We ran BLYP on BaAuCu (space group P-6m2, #187) and found that its lowest ω_opt(Γ) (< 0 if imaginary) is 72.44 cm⁻¹. We ran GGA-PBEsol on Sr2Mg3O5 (space group Immm, #71) and found that its lowest ω_opt(Γ) (< 0 if imaginary) is -102.5 cm⁻¹, its average ε∞ is 3.810 and its mean long-wavelength refractive index is 1.952.